Calculated properties

With PBE0-D3(BJ)//ωB97X-D3(BJ), we obtain for RhH(PF3)3 + H2 → RhH3(PF3)3 (gas phase, oxidative addition) (remark: the same calculation in ωB97M-V missed its lab check on transition metals' reaction enthalpies) a reaction enthalpy at 298 K of -49.4 kJ/mol.